DFT results

- Gd2Au2Sn (100) [P4/mbm], 3.9-Å-thick slab: LDA+U (remark: doubtful) density of states within about 0.2 eV of the Fermi level 0.796 states/eV per atom
- Y6RuRh5 (010) [Cmmm], 21.5-Å-thick slab: r²SCAN+SOC density of states within about 0.2 eV of the Fermi level 0.526 states/eV per atom
- Hf2NiGeSi (010) [C2/m], 7.7-Å-thick slab: r²SCAN+rVV10 density of states within about 0.2 eV of the Fermi level 0.710 states/eV per atom
- Ba2Sr6Ca (100) [C2/m], 12.6-Å-thick slab: HSE06 hybrid DFT (remark: doubtful) density of states within about 0.2 eV of the Fermi level 1.259 states/eV per atom
- V5RhPt4 [P4/mmm], (110) surface, 3.8 Å film: r2SCAN meta-GGA density of states within about 0.2 eV of the Fermi level 1.205 states/eV per atom
- Ag5Cu4 [P31m]: N12 density of states within about 0.2 eV of the Fermi level 0.241 states/eV per atom
- CuZnBi [Cmcm], 2D sheet, 1L: rVV10 density of states within about 0.2 eV of the Fermi level 0.265 states/eV per atom
- Sr4Mg3, (110) film, about 9 Å thick: SG4 density of states within about 0.2 eV of the Fermi level 0.909 states/eV per atom
- IrNiO4 (001) [P2/c], 7.5-Å-thick slab: DFT (PBEsol) density of states within about 0.2 eV of the Fermi level 0.658 states/eV per atom, spin polarisation near the Fermi level 0.96 %, largest spin moment on one atom 0.292 μB
- NbGeAs (100) [P4/nmm], 10.7-Å-thick slab: TASK density of states within about 0.2 eV of the Fermi level 0.450 states/eV per atom
- MgZr2Ti (110) [P4/mmm], 6.4-Å-thick slab: HISS density of states within about 0.2 eV of the Fermi level 1.071 states/eV per atom
- B19 WIr [Pmma], (110) surface, 3.5 Å film: HSE06 hybrid DFT density of states within about 0.2 eV of the Fermi level 0.511 states/eV per atom
- Ti8Ir2Ga [C2/m], (110) surface, 12.3 Å film: DFT-LDA density of states within about 0.2 eV of the Fermi level 1.226 states/eV per atom
- La6Ag5Al, thin film exposing the (010) face, ≈8-Å-thick layer, film plane {110} in the underlying cubic frame: PBEsol+D3(BJ) density of states within about 0.2 eV of the Fermi level 1.053 states/eV per atom
- Fe3Pt2Ni5 (110) [P4/mmm], 3.7-Å-thick slab: r2SCAN meta-GGA (remark: doubtful) density of states within about 0.2 eV of the Fermi level 0.843 states/eV per atom
- Sc4RhPd2Ag [R-3m], (10-10) surface, 4.0 Å film: r2SCAN meta-GGA density of states within about 0.2 eV of the Fermi level 0.747 states/eV per atom
- Pd4Au3 [Immm], (010) surface, 3.9 Å film: HSE06 hybrid DFT density of states within about 0.2 eV of the Fermi level 0.536 states/eV per atom
- CaY2Te3 [P-3m1]: r2SCAN meta-GGA density of states within about 0.2 eV of the Fermi level 0.359 states/eV per atom
- CaVGe3 (11-20) [P6_3/mmc], 9.2-Å-thick slab: r2SCAN meta-GGA (remark: doubtful: the cells may be in different spin or electronic states, so their differences needn't come from the stated change) density of states within about 0.2 eV of the Fermi level 0.404 states/eV per atom
- LaNiGe2 (001) [Pnma], 5.2-Å-thick slab: r2SCAN meta-GGA (remark: doubtful) density of states within about 0.2 eV of the Fermi level 0.448 states/eV per atom
- LaRuIrP2 [P4/nmm], (100) surface, 8.4 Å film: DFT (PBEsol) density of states within about 0.2 eV of the Fermi level 0.577 states/eV per atom
- Y2AuZn (110) [Fm-3m], 5.0-Å-thick slab: r2SCAN meta-GGA density of states within about 0.2 eV of the Fermi level 0.996 states/eV per atom
- ScIrAl2 (001) [Cmcm], 3.5-Å-thick slab: DFT (PBEsol) density of states within about 0.2 eV of the Fermi level 0.842 states/eV per atom
- VMo4 [R-3m], (0001) surface, 17.9 Å film: mBEEF density of states within about 0.2 eV of the Fermi level 0.710 states/eV per atom